First-principles data

crystal; symmetry; case; theory; remark; substitution energy E_sub [eV]
Ga7NP3As3; Cm; Sb substituting for P (site 2 of 3), 1 in 9; MACE-MPA-0+D3(BJ) (machine-learned potential); doubtful: the cells may differ in a second way, such as a distortion that only some of them made, so their differences needn't come from the stated change; 0.48
Pt8W; I4/mmm, No. 139; Ag atom occupying a Pt lattice site (next to 10 Pt and 2 W), substitution level 1/24; r2SCAN; -; 0.60
Cu2Al3; P-3m1; Sc substituting for Cu, 1 in 18; HSE06; -; 1.84
PbSSeSn; P21/m, No. 11; Br atom occupying a Se lattice site, substitution level 1/8; r2SCAN+rVV10+SOC; doubtful: it includes the strain energy of another functional's geometry; -0.14
ordered In3Se1.5S2.5; R3m, No. 160; N atom occupying a S lattice site (site 1 of 3), substitution level 1/10; HSE06; doubtful: it includes the strain energy of another functional's geometry; 1.01
BiPSc2; R-3m, No. 166; La atom occupying a Sc lattice site, substitution level 1/14; PET-OMAD-S (machine-learned potential); -; 0.30
Pb6SSeTe4; P1, No. 1; Sn atom occupying a Pb lattice site (next to 2 S and 4 Te), substitution level 1/18; PET-OMAD-S (machine-learned potential); doubtful; 0.21
Ag2BaIn4Pd; R-3m, No. 166; Cu atom occupying a Pd lattice site, substitution level 1/4; PET-OMat-S (machine-learned potential); -; 1.35